Within DFT-r2SCAN, a Ga atom (bonded to 4 O; 3.23 Å from the defect) at interstitial H (charge +1; as a hydroxyl; nearest metals Zn at 2.6 Å, Ga at 2.6 Å, Zn at 2.7 Å, In at 2.8 Å and In at 3.2 Å) in amorphous InGaZnO4 generated with a cooling rate of 3 K/ps (remark: such values missed their lab check; a learned potential made the glass; includes a lasting rearrangement of the glass) is found to have a quadrupole coupling C_Q of ⁷¹Ga of 20.5 MHz and a field-gradient asymmetry η of 0.31.